Computed values

Compound  Case  Method  Remark  Segregation energy relative to a substitutional site in bulk Rh (negative = favorable segregation) [eV]
Sn at the fcc Rh Σ9 (221)[11̄0] symmetric tilt GB  solute on the Rh site 1.7 Å away from the interface plane, boundary area of 0.87 nm² per solute atom  DFT-r2SCAN  this method missed its lab check  -0.25